First-principles data

Compound & Space group & System & Theory & Surface energy [J/m²] \\
\hline
Cu$_9$Al$_{27}$As$_{17}$PSe$_{18}$ (100) surface & Pmm2 & - & DFT (r2SCAN) & 0.76 \\
La9Al5S21 & R3 & (0001) surface & DFT (r2SCAN) & 0.75 \\